DFT results

1. Ba2Cu2US5 [C2/m]: r²SCAN n(Ba 5p) per atom summed over filled states 6.0, centroid of the occupied Ba 5p PDOS (E_VBM = 0) -13.39 eV, n(Cu 3d) per atom summed over filled states 9.7, centroid of the occupied Cu 3d PDOS (E_VBM = 0) -2.43 eV, n(U 6d) per atom summed over filled states 2.5, n(U 5f) per atom summed over filled states 2.9
2. orthorhombic Ir6WMg5 [Immm]: r²SCAN n(W 5d) per atom summed over filled states 4.7, barycentre of the filled part of the W 5d band referenced to the Fermi energy -4.20 eV, n(Ir 5d) per atom summed over filled states 8.4, barycentre of the filled part of the Ir 5d band referenced to the Fermi energy -2.67 eV